## Ca2CuO2Cl (R-3m, No. 166)
PBEsol results
softest optical mode frequency at q = 0 (negative if unstable): 80.42 cm⁻¹
average high-frequency dielectric constant: 3.978
lattice thermal conductivity at 300 K, averaged over x, y and z: 5.481 W/(m·K)
in-plane (⊥ c) lattice thermal conductivity at 300 K: 5.938 W/(m·K)
c-axis phonon thermal conductivity κ_ph at T = 300 K: 4.566 W/(m·K)
orientation-averaged phonon thermal conductivity at 300 K for isotopically pure material: 5.608 W/(m·K)

## GaNbO4 (F-43m)
PBEsol results
softest optical mode frequency at q = 0 (negative if unstable): 24.57 cm⁻¹
average high-frequency dielectric constant: 2.443
zero-frequency electronic refractive index (directional average): 1.563
n_e − n_o: 0.000

## ZrCu2Ga2 (I4/mmm, No. 139)
MACE-MPA-0 (machine-learned potential) results
softest optical mode frequency at q = 0 (negative if unstable): 78.82 cm⁻¹

## CuSbS (C2/m), at 3 GPa
r2SCAN results
softest optical mode frequency at q = 0 (negative if unstable): 29.98 cm⁻¹

## Rb4GaBr5 (I4, No. 79), same cell size and shape as K4GaBr5
PBEsol results
softest optical mode frequency at q = 0 (negative if unstable): 32.83 cm⁻¹

## Mg4Pd2GaAl (P-6m2, No. 187)
SevenNet-l3i5 (machine-learned potential) results
softest optical mode frequency at q = 0 (negative if unstable): 54.71 cm⁻¹

## Al3P2As (P-4m2)
PBEsol results
softest optical mode frequency at q = 0 (negative if unstable): 70.79 cm⁻¹
average high-frequency dielectric constant: 8.687
lattice thermal conductivity at 300 K, averaged over x, y and z: 37.60 W/(m·K)
in-plane (⊥ c) lattice thermal conductivity at 300 K: 43.38 W/(m·K)
c-axis phonon thermal conductivity κ_ph at T = 300 K: 26.04 W/(m·K)
orientation-averaged phonon thermal conductivity at 300 K for isotopically pure material: 37.60 W/(m·K)

## As4S3O (P1, No. 1), (001) biaxial strain, ε = +1.5%
rVV10 results
softest optical mode frequency at q = 0 (negative if unstable): 49.89 cm⁻¹

## Sn2Si7C (R3m, No. 160), (0001) biaxial strain, ε = -0.75%
PBEsol results
softest optical mode frequency at q = 0 (negative if unstable): 45.56 cm⁻¹

## HfTiS2Se2 (P3m1, No. 156)
r2SCAN+rVV10 results
softest optical mode frequency at q = 0 (negative if unstable): 14.35 cm⁻¹

## In4GaAsSb4 (Imm2, No. 44), (001) biaxial strain, ε = -1.2%
PBEsol results
softest optical mode frequency at q = 0 (negative if unstable): 31.41 cm⁻¹

## Na2Li2SrP2 (R-3m, No. 166)
PBEsol results
softest optical mode frequency at q = 0 (negative if unstable): 100.8 cm⁻¹
lattice thermal conductivity at 300 K, averaged over x, y and z: 2.146 W/(m·K)
in-plane (⊥ c) lattice thermal conductivity at 300 K: 2.425 W/(m·K)
c-axis phonon thermal conductivity κ_ph at T = 300 K: 1.588 W/(m·K)
orientation-averaged phonon thermal conductivity at 300 K for isotopically pure material: 2.151 W/(m·K)

## TaTiSi2C4 (P3m1, No. 156)
r2SCAN results
softest optical mode frequency at q = 0 (negative if unstable): 78.51 cm⁻¹

## ZnSnBi2 (R3m)
LDA results
softest optical mode frequency at q = 0 (negative if unstable): 25.71 cm⁻¹

## Zn2CdS2Se (Cmc21, No. 36)
r2SCAN results
softest optical mode frequency at q = 0 (negative if unstable): 51.17 cm⁻¹
average high-frequency dielectric constant: 5.747
zero-frequency electronic refractive index (directional average): 2.397

## HfMoSn (I4/mmm, No. 139)
PET-MAD-S 1.6 (machine-learned potential) results
softest optical mode frequency at q = 0 (negative if unstable): -120.0 cm⁻¹

## LaHfRh2 (P4/mmm, No. 123)
LDA results
softest optical mode frequency at q = 0 (negative if unstable): 60.97 cm⁻¹

## TaVGa (Imma), +1% biaxial strain in the (100) plane, other dimensions held
r2SCAN results
softest optical mode frequency at q = 0 (negative if unstable): 104.3 cm⁻¹

## Pd2Ni3In3 (P-62m, No. 189)
r2SCAN results
softest optical mode frequency at q = 0 (negative if unstable): 55.75 cm⁻¹

## Si5C3 (R3m, No. 160), +2% uniaxial strain parallel to [0001]
non-SCC DFTB (tight binding) results
remark: doubtful: it relaxed to a cell whose proportions differ from the given one's by over 8%
softest optical mode frequency at q = 0 (negative if unstable): 122.7 cm⁻¹

## cubic rhenium trioxide (Pm-3m, No. 221)
HSE06 results
softest optical mode frequency at q = 0 (negative if unstable): 376.1 cm⁻¹

## TiAuGa (F-43m)
PET-OMAD-S (machine-learned potential) results
softest optical mode frequency at q = 0 (negative if unstable): 185.9 cm⁻¹
lattice thermal conductivity at 300 K, averaged over x, y and z: 20.41 W/(m·K)
orientation-averaged phonon thermal conductivity at 300 K for isotopically pure material: 20.57 W/(m·K)

## BaAs (P-6m2), on the lattice of BaSb
SG4 results
softest optical mode frequency at q = 0 (negative if unstable): 54.07 cm⁻¹

## CaAgSeI (R-3m, No. 166)
HSE06+D3 results
softest optical mode frequency at q = 0 (negative if unstable): 28.86 cm⁻¹

## Bi2TiO5 (Cmc21, No. 36)
PBEsol results
softest optical mode frequency at q = 0 (negative if unstable): 59.28 cm⁻¹

## Na2CuAs (Cmcm, No. 63), -1% uniaxial strain parallel to [001]
PBEsol results
softest optical mode frequency at q = 0 (negative if unstable): 94.04 cm⁻¹

## HgP2 (Pna21, No. 33), +0.75% uniaxial strain parallel to [001]
r2SCAN results
softest optical mode frequency at q = 0 (negative if unstable): 41.43 cm⁻¹
average high-frequency dielectric constant: 11.65
zero-frequency electronic refractive index (directional average): 3.413

## Sc3Se2S (Immm, No. 71), +2% uniaxial strain parallel to [001]
r2SCAN results
softest optical mode frequency at q = 0 (negative if unstable): 97.43 cm⁻¹

## ZrVI6 (P-31m, No. 162), P = 2 GPa
r2SCAN+D3(BJ) results
remark: not the ground state
softest optical mode frequency at q = 0 (negative if unstable): 58.25 cm⁻¹

## ScPtP (F-43m, No. 216)
WC results
softest optical mode frequency at q = 0 (negative if unstable): 197.6 cm⁻¹

## K2Sn2Se5O (P1, No. 1)
MACE-MPA-0 (machine-learned potential) results
softest optical mode frequency at q = 0 (negative if unstable): 37.15 cm⁻¹

## IrSnSe4 (C2/m)
HSE06+D3(BJ) results
softest optical mode frequency at q = 0 (negative if unstable): 71.06 cm⁻¹